First-principles data

With WC, we obtain for Bi_Sn (site 3 of 3) in monoclinic SnSi₃ [Pm] (1/6 substitution) a density of states within about 0.4 eV of the Fermi energy of 0.202 states/eV per atom.
With LDA, we obtain for a free-standing 2D crystal of orthorhombic InSb₃S₆ [Cmc2₁] (1 layer thick) a CBM depth below vacuum of 4.38 eV.